Simulation summary

Ta3ZrN4 (space group P-6m2) by r2SCAN-L => volume 11.2 Å³/atom
B3GaP4 (space group P3m1) by r²SCAN => lowest optical phonon at the zone centre (negative if imaginary) 99.52 cm⁻¹
KAgTiF6 (space group P312) by BLYP => lowest optical phonon at the zone centre (negative if imaginary) 26.41 cm⁻¹
TaMo8 (space group I4/mmm), +1.5% shear strain between [001] and [100] by HSE06 => calculated band gap 0.00 eV